Nb6GeTe (Pm-3)
functional: r²SCAN
average volume per atom: 17.7 Å3/atom

Sr4Sb2S (I-42d)
functional: r²SCAN+rVV10
average volume per atom: 32.8 Å3/atom